Simulation summary

r²SCAN+rVV10 gives Tl4Ce3MnSe8 (R-3m) a Tl-6s N(EF) per eV per Tl atom of 0.004, a Tl-6p N(EF) per eV per Tl atom of 0.004, a Ce-5d N(EF) per eV per Ce atom of 0.007, a Ce-4f N(EF) per eV per Ce atom of 4.71, a Mn-3d N(EF) per eV per Mn atom of 0.006 and a Se-4p N(EF) per eV per Se atom of 0.008.
r2SCAN predicts that tetragonal CrCuNi14 (P4/mmm, No. 123) has a Cr-3d N(EF) per eV per Cr atom of 1.03, a Ni-3d N(EF) per eV per Ni atom of 1.08 and a Cu-3d N(EF) per eV per Cu atom of 0.30.
r2SCAN gives tetragonal AuNiSn2Sr (P4/nmm, No. 129) a Sr-4d N(EF) per eV per Sr atom of 0.40, a Ni-3d N(EF) per eV per Ni atom of 0.42, an Au-5d N(EF) per eV per Au atom of 0.10, a Sn-5s N(EF) per eV per Sn atom of 0.044 and a Sn-5p N(EF) per eV per Sn atom of 0.44.
r2SCAN predicts that orthorhombic Ag2Mg3Sc3 (Pmmm, No. 47) has a Sc-3d N(EF) per eV per Sc atom of 1.14 and an Ag-4d N(EF) per eV per Ag atom of 0.053.
r2SCAN predicts that Ag2InSn2 (P-1) has an Ag-4d N(EF) per eV per Ag atom of 0.041, an In-5s N(EF) per eV per In atom of 0.10, an In-5p N(EF) per eV per In atom of 0.30, a Sn-5s N(EF) per eV per Sn atom of 0.076 and a Sn-5p N(EF) per eV per Sn atom of 0.35.
r2SCAN predicts that Cu2GaSeS2 (Cc) has a Cu-3d N(EF) per eV per Cu atom of 0.60, a Ga-4s N(EF) per eV per Ga atom of 0.010, a Ga-4p N(EF) per eV per Ga atom of 0.042, a Se-4p N(EF) per eV per Se atom of 0.74 and a S-3p N(EF) per eV per S atom of 0.40.
r2SCAN predicts that trigonal Ag2InLa3 (P-3m1, No. 164) has a La-5d N(EF) per eV per La atom of 1.14, a La-4f N(EF) per eV per La atom of 0.099, an Ag-4d N(EF) per eV per Ag atom of 0.076, an In-5s N(EF) per eV per In atom of 0.036 and an In-5p N(EF) per eV per In atom of 0.41.
r2SCAN gives tetragonal BaIn2PdRh (P4/nmm, No. 129) a Ba-5d N(EF) per eV per Ba atom of 0.46, a Rh-4d N(EF) per eV per Rh atom of 0.58, a Pd-4d N(EF) per eV per Pd atom of 0.21, an In-5s N(EF) per eV per In atom of 0.081 and an In-5p N(EF) per eV per In atom of 0.59.
r²SCAN+rVV10 gives monoclinic As3BiSb2Y6 (C2/m, No. 12) an Y-4d N(EF) per eV per Y atom of 0.14, a Bi-6s N(EF) per eV per Bi atom of 0.00, a Bi-6p N(EF) per eV per Bi atom of 0.15, a Sb-5s N(EF) per eV per Sb atom of 0.00, a Sb-5p N(EF) per eV per Sb atom of 0.11 and an As-4s N(EF) per eV per As atom of 0.00.
r2SCAN gives orthorhombic La3Si5 (Cmcm, No. 63) a La-5d N(EF) per eV per La atom of 0.62, a La-4f N(EF) per eV per La atom of 0.17 and a Si-3p N(EF) per eV per Si atom of 0.29.
r2SCAN predicts that rhombohedral N8Na4Np3Pa (R-3m, No. 166) has a Pa-6d N(EF) per eV per Pa atom of 0.029, a Pa-5f N(EF) per eV per Pa atom of 0.090, a Np-6d N(EF) per eV per Np atom of 0.056, a Np-5f N(EF) per eV per Np atom of 0.57 and a N-2p N(EF) per eV per N atom of 0.039.
r2SCAN predicts that Sc2ZnIn (P4/mmm) has a Sc-3d N(EF) per eV per Sc atom of 1.20, a Zn-3d N(EF) per eV per Zn atom of 0.022, an In-5s N(EF) per eV per In atom of 0.016 and an In-5p N(EF) per eV per In atom of 0.19.